When LuAlC (Cmcm, orthorhombic) is calculated with DFT-r2SCAN, the calculated density is 7.728 g/cm³, the mean nearest-neighbour distance is 2.157 Å, the unit-cell edge length a is 3.333 Å, the b-axis lattice constant is 11.29 Å, the lattice constant c is 4.886 Å and the average Lu-site bond length (4 nearest neighbors) is 2.407 Å.

When TaHf₇ (I4/mmm, tetragonal) is calculated with DFT-HSE06 (remark: doubtful: the cells may differ in a second way, such as a distortion that only some of them made, so their differences needn't come from the stated change), the E_form is 0.2 eV atom⁻¹.

When Ir₃Ga (Fm3̄m, cubic) is calculated with PET-OMat-S (machine-learned potential), the V/N is 15 Å³ per atom.

When Li₂MgBr₄ (Cmmm, orthorhombic) is calculated with HSE06+BSE, the RI at 589 nm (incl. excitons) is 2.027.

We ran HSEsol on Sr2RuRhO6 (R-3) and found that its calculated band gap Eg is 1.2 eV.

We ran DFT-r2SCAN on Ti₄PbC₃ (P6₃/mmc, hexagonal) and found that its E_form is -0.9 eV atom⁻¹.

When IrAgNi₂Al₄ (I4mm, tetragonal) is calculated with r2SCAN-L, the DOS within ~0.2 eV of EF is 0.433 states/eV per atom.

When TiMnO₄ (P2₁/c, monoclinic) is calculated with optB88-vdW, the largest local magnetic moment (spin contribution) is 2.543 μ_B.

When Sr₂PtAl (R3m, rhombohedral) is calculated with MS-PBEl, the DOS within ~0.2 eV of EF is 0.816 states/eV per atom and the Fermi velocity averaged over the Fermi surface is 4.330 10⁵ m/s.

When ordered Sc₀.₂In₀.₄Ga₀.₄N (R3m, rhombohedral) is calculated with DFT-HSE06, the calculated band gap Eg is 1.6 eV.

We ran DFT-PBEsol on BaIrO2 (Cmcm) and found that its V/N is 17 Å³ per atom.

We ran DFT-HSE06 on K₂TiBr₄I₂ (C2/m, monoclinic) (at a pressure of 1.5 GPa) and found that its unit-cell edge length a is 13.06 Å, its b-axis lattice constant is 7.275 Å, its lattice constant c is 7.383 Å, its calculated density is 4.001 g/cm³, its mean nearest-neighbour distance is 2.745 Å and its shortest I–neighbor distance in the first coordination shell is 2.747 Å.

In the lab, TaB2 (hexagonal, P6/mmm) shows a formation enthalpy of -209.2 kJ/mol (298 K). We ran DFT-HSE06 on TaB₂ (R3̄m, rhombohedral) (remark: doubtful: it includes the strain energy of another functional's geometry) and found that its E_form is -0.7 eV atom⁻¹.

When HfZr₂Mn₃ (P3̄m1, trigonal) (magnetic ordering: ferromagnetic) is calculated with SCAN, the net magnetic moment μ is 1.4 μB/atom.

We ran DFT-PBEsol on hexagonal InGaO₃ and found that its Voigt–Reuss–Hill shear modulus is 76.26 GPa, its Young's modulus E in the Hill approximation is 201.3 GPa, its C11 is 278.9 GPa, its C12 is 152.5 GPa and its C13 is 133.6 GPa.

When monoclinic benzene (C₆H₆) (at a pressure of 3 GPa) is calculated with DFT (LDA) (remark: doubtful), the mh* (harmonic average over directions) is 1.778 m_0.